First-principles data

Calculations on phosphorus hopping between interstitial positions in NiSi [Pnma] (at rest P takes a site of Si and pushes that atom out, at the highest saddle for diffusion along [010], P next to 4 Si and 6 Ni) with r2SCAN meta-GGA yield a closest P-Si contact of 2.23 Å, a closest P-Ni contact of 2.23 Å and a distance between the P atom and the closest Si site of the perfect lattice of 1.81 Å.